Simulation summary

According to r²SCAN with HSE06 band edges, the amorphous ZrO<sub>2</sub>–crystalline HfWN<sub>2</sub> interface, interfacial oxygen 7 nm⁻² (remark: a learned potential made the glass; doubtful) has a hole barrier of 3.458 eV.
At the r²SCAN with HSE06 band edges level, amorphous SiO<sub>2</sub>/Ge(100) (remark: a learned potential made the glass; this method missed its lab check) shows a hole barrier of 2.84 eV and a photoemission threshold of 3.72 eV.
According to r²SCAN with HSE06 band edges, the amorphous HfSiO<sub>4</sub>–BeSb interface (remark: a learned potential made the glass; doubtful) has a hole barrier of 4.678 eV.
At the r²SCAN with HSE06 band edges level, crystalline Cd on amorphous ZrO2 (remark: a learned potential made the glass; doubtful) shows a hole barrier of 4.006 eV.